Calculated properties

Calculations on CdZn3S2Te2 (#160) with SevenNet-0 (machine-learned potential) yield a lowest optical phonon at the zone centre (negative if imaginary) of 17.02 cm⁻¹.
Calculations on CH3F2NOS (#2) (under an applied pressure of 1 GPa) with PET-OMAD-S+D3(BJ) (machine-learned potential) yield a lowest optical phonon at the zone centre (negative if imaginary) of 64.63 cm⁻¹.
With MACE-MPA-0 (machine-learned potential), we obtain for Sr3Nb2TiO9 (P-3m1) a lowest optical phonon at the zone centre (negative if imaginary) of 64.68 cm⁻¹.
Calculations on CoAg4Cu3 (#156) with MACE-MPA-0 (machine-learned potential) yield a lowest optical phonon at the zone centre (negative if imaginary) of 29.18 cm⁻¹.
With rVV10, we obtain for C24H12B2N4S4 (P-1) (at 1 GPa) a lowest optical phonon at the zone centre (negative if imaginary) of 39.91 cm⁻¹.
Calculations on Ti4MnAg3 (#123) with MACE-MPA-0 (machine-learned potential) yield a lowest optical phonon at the zone centre (negative if imaginary) of 47.48 cm⁻¹.
Calculations on In3AlGa2N3Sb3 (P31m) with PET-MAD-S 1.6 (machine-learned potential) yield a lowest optical phonon at the zone centre (negative if imaginary) of 69.38 cm⁻¹.
Calculations on Mg2Sc2Co (I4/mmm) with PBEsol yield a lowest optical phonon at the zone centre (negative if imaginary) of 113.4 cm⁻¹.
Calculations on SrMg2AlGe (#107) with PET-MAD-S 1.6 (machine-learned potential) yield a lowest optical phonon at the zone centre (negative if imaginary) of 57.86 cm⁻¹.
Calculations on Ir6InAl (#123) with r2SCAN yield a lowest optical phonon at the zone centre (negative if imaginary) of 67.49 cm⁻¹.
With PBEsol, we obtain for Pt7Pb (#225) a lowest optical phonon at the zone centre (negative if imaginary) of 71.32 cm⁻¹.
With PET-MAD-S 1.6 (machine-learned potential), we obtain for CsTaBr3 (P63/mmc) a lowest optical phonon at the zone centre (negative if imaginary) of -53.41 cm⁻¹.